- B3 BeSe, -3% biaxial strain in the (111) plane: r2SCAN meta-GGA mean atomic volume 16.4 Å3/atom
- ordered Hg$_{0.25}$Cd$_{0.75}$S$_{0.875}$Se$_{0.125}$ (space group P3m1): SevenNet-0 (machine-learned potential) E$_{form}$ -0.51 eV per atom